Simulation summary

r²SCAN run on a-InGaZnO4 (low density, 5.53 g/cc), O atom (bonded to 2 In and 1 Ga; 3.81 Å from the defect) at an O vacancy holding two H (charge +2; as one H on metal and a hydroxyl; the missing O was bonded to 2 In, 1 Ga and 1 Zn; nearest metals Ga at 1.7 Å, Zn at 2.0 Å, In at 2.6 Å, In at 2.9 Å and Ga at 3.1 Å) (remark: not checked against measurements; a learned potential made the glass; without the cell's charged background, about 0.2 eV higher per unit of positive charge; with the core hole its sign may differ) finished: initial-state contribution to the O 1s binding energy shift from the average over O atoms in the defect-free film = 0.14 eV, initial-state ΔBE(O 1s) vs. the same atom without the defect = 0.31 eV